{"formula": "melt-quenched amorphous InGaZnO₄ (quench rate 3 K/ps)", "case": "Zn atom (neighbours O at 1.93, 1.97, 2.09 and 2.19 Å; H at 1.82 Å; nearest metal In at 2.95 Å; 1.82 Å from the defect) at interstitial H (charge -1; as H on metal; nearest metals Zn at 1.8 Å, In at 2.0 Å, In at 2.4 Å, Ga at 2.7 Å and Ga at 2.7 Å)", "xc": "HSE06 on r2SCAN geometries", "remark": "such values missed their lab check; a learned potential made the glass; usually not the lowest form at this charge", "⁶⁷Zn NMR quadrupolar coupling parameter C_Q [MHz]": -15.5, "quadrupole asymmetry parameter η": 0.76}